Task: estimate the HSE06 result for Cd on Hf's site in monoclinic HfO2 (P21/c) (charge -1, spin 1/2, about C1 symmetry, nucleus: Hf with 7 O at 2.04 to 2.25 Å, 2.13 Å from the atom with the most spin) (remark: this charge is never the stable one; the isotropic part lacks core polarization).
Answer: isotropic hyperfine coupling constant of ¹⁷⁷Hf -17.4 MHz and ¹⁷⁷Hf anisotropic hyperfine parameter b (A∥ = a + 2b) -0.76 MHz